Within r2SCAN, the Ag2LaLiP2(10-10) surface in P-3m1, trigonal (t_film = 3.7 Å) (remark: doubtful: it includes the strain energy of another functional's geometry) is found to have a surface energy of 1.22 J m⁻². Within r2SCAN, the InPt2U2(100) surface in P4/mbm, tetragonal (t_film = 11.5 Å) (remark: not the ground state; doubtful: it includes the strain energy of another functional's geometry) is found to have a surface energy of 1.55 J m⁻². Within r2SCAN, the Fe2NiPt(10-10) surface in R-3m, rhombohedral (t_film = 6.8 Å) (remark: doubtful: it includes the strain energy of another functional's geometry) is found to have a surface energy of 1.95 J m⁻². the AlRh5(110) surface in P4/mmm, tetragonal (t_film = 7.7 Å) was studied in PET-OMat-S (machine-learned potential), where its surface energy equals 2.10 J m⁻². Within MACE-MPA-0 (machine-learned potential), the CrNb(110) surface in Pm-3m, cubic (t_film = 8.7 Å) is found to have a surface energy of 2.11 J m⁻². Within r2SCAN, the ScY2Zn(110) surface in P4mm, tetragonal (t_film = 12.1 Å) is found to have a surface energy of 1.09 J m⁻². Within HSEsol, the AlC4TiV2(010) surface in C2/m, monoclinic (t_film = 4.4 Å) (remark: doubtful: it includes the strain energy of another functional's geometry) is found to have a surface energy of 3.56 J m⁻². The (101) surface of Co3Si in I4/mcm (8.0 Å film) was studied in HSE06 (remark: doubtful: it includes the strain energy of another functional's geometry), where its surface energy equals 1.37 J m⁻². the AlCu2Ta(110) surface in P4mm, tetragonal (t_film = 8.0 Å) was studied in HSE06 (remark: doubtful: it includes the strain energy of another functional's geometry), where its surface energy equals 2.01 J m⁻². the CSiV3(110) surface in Cmcm, orthorhombic (t_film = 8.6 Å) was studied in PBEsol, where its surface energy equals 3.26 J m⁻². Within r2SCAN+D3(BJ), the Pd2RhV2(001) surface in I4/mmm, tetragonal (t_film = 9.4 Å) (remark: doubtful: it includes the strain energy of another functional's geometry) is found to have a surface energy of 1.83 J m⁻². the MgNiSn2(100) surface in Cmmm, orthorhombic (t_film = 4.6 Å) was studied in MACE-MPA-0 (machine-learned potential), where its surface energy equals 0.66 J m⁻².